First-principles data

Within GGA-PBEsol, orthorhombic Cd₄Hg₂SeSTe₄ [C222, no. 21] is found to have a transverse speed of sound in a polycrystal of 1.484 km/s and an elastic Debye temperature of 157.3 K.
Within r²SCAN, tetragonal Ta₄Al₅ [I4/mmm, no. 139] is found to have an energy of formation of -0.28 eV per atom.
Within r²SCAN, the neutral point defect V_O (next to 2 Ge and 1 Sc) in monoclinic Sc₄GeO₈ [C2/m, no. 12] (26-atom supercell, referenced to the pure elements) is found to have a defect formation energy of 4.65 eV.
The point defect P_O (4-fold site) in γ-Ba₄Ta₂O₉ [P6₃/m, no. 176] (1 out of 18) was studied in GGA-PBEsol (remark: doubtful: differences from other cells or methods may come from unequal k-meshes, smearings or other settings), where its largest spin moment on one atom equals 0.465 μB.
Within HSE, the neutral point defect Tl_Cs in tetragonal CsMgTlF₄ [I4mm, no. 107] (35-atom supercell, referenced to the pure elements) (remark: doubtful: it includes the strain energy of another functional's geometry) is found to have a defect formation energy of 2.02 eV.
Within vdW-DF-cx, the neutral point defect Zr_Sc (site 3 of 4) in tetragonal Sc₉ZrAl₂ [P4/mmm, no. 123] (24-atom simulation cell) is found to have a density of states within about 0.4 eV of the Fermi level of 1.312 states/eV per atom.
The (100) surface of Zn3SSeTe [Imm2] (8.1 Å film) was studied in HSEsol, where its calculated band gap equals 2.38 eV.
The point defect Se_Fe (site 1 of 2) in 6H-BaFeO₃ (1 out of 6) was studied in HSE, where its density of states within about 0.4 eV of the Fermi level equals 0.020 states/eV per atom, its net spin moment of the cell equals 20 μB and its largest spin moment on one atom equals 4.076 μB.
Within r²SCAN+SOC, the point defect Na_Hg in orthorhombic Cu₂HgSnS₂Te₂ [Fmm2, no. 42] (1 out of 4) is found to have a density of states within about 0.4 eV of the Fermi level of 0.314 states/eV per atom.
A (100)-oriented surface of tetragonal HfTi₃P₂ [I4mm, no. 107] (thickness t = 5.4 Å) was studied in HSE, where its density of states within about 0.2 eV of the Fermi level equals 0.642 states/eV per atom.
Within HSE, a (100)-oriented surface of tetragonal MnAg₃S₄ [I4̄2m, no. 121] (thickness t = 8.4 Å) is found to have a density of states within about 0.2 eV of the Fermi level of 0.257 states/eV per atom, a spin polarisation near the Fermi level of 98.82 % and a largest spin moment on one atom of 3.608 μB.
The neutral point defect Rh_Zr in orthorhombic Zr₂TiRh₃ [Immm, no. 71] (36-atom supercell, referenced to the pure elements) was studied in HSE (remark: doubtful: it includes the strain energy of another functional's geometry), where its defect formation energy equals 1.91 eV.